Computed values

Formula & Space group & Case & Method & Calculated band gap [eV] \\
\hline
ordered Ta$_{0.5}$Nb$_{0.5}$V$_5$ & C2/m & - & r2SCAN+D3(BJ) & 0.00 \\
BaBeSnO4 & Cm & - & DFT-HSE06 & 4.43 \\
Pd$_3$Nb$_2$ & Immm & +3% uniaxial strain along [010], other dimensions held & HSEsol+SOC & 0.00 \\
Cs2NaInBr6 & Fm-3m & - & DFT-r2SCAN & 2.45 \\